Compound & System & Theory & Remark & s-like net spin within the atom's PAW radius [electrons] & p-orbital spin population in the atom's PAW sphere [electrons] & d contribution to the atomic spin moment inside the PAW sphere [electrons] \\
\hline
InGaZnO$_4$ in the amorphous phase & In atom (neighbours O at 2.12, 2.15, 2.16, 2.20 and 2.28 Å; nearest metal Ga at 3.19 Å; 2.05 Å from the defect) at an O vacancy (charge +1; the missing O was bonded to 3 In; nearest metals In at 1.9 Å, In at 2.0 Å, In at 2.2 Å, Zn at 3.1 Å and In at 3.2 Å) & LAK on r²SCAN geometries & a learned potential made the glass; it may ionize in a larger cell; this form is never the stable one in HSE06 & 0.010 & 0.007 & 0.006 \\